First-principles data

Lithium diffusing interstitially in tantalum(III) nitride (TaN) [P-62m] was studied in r2SCAN (remark: not checked against measurements; may not be converged with the cell's size), where its dissolution energy of Li at the rate-limiting saddle point (reference: bulk lithium) equals 5.93 eV.